First-principles data

We ran HSE06 on P on Al's site in α-Al2O3 (R-3c) (charge -3, spin 1/2, about C1 symmetry, nucleus: Al with 3 O at 1.79 Å, 2.31 Å from the atom with the most spin) (remark: this charge is never the stable one; the isotropic part lacks core polarization) and found that its principal ²⁷Al hyperfine value (smallest in size) is -24.1 MHz, its principal ²⁷Al hyperfine value (middle in size) is -24.9 MHz and its principal ²⁷Al hyperfine value (largest in size) is -25.7 MHz.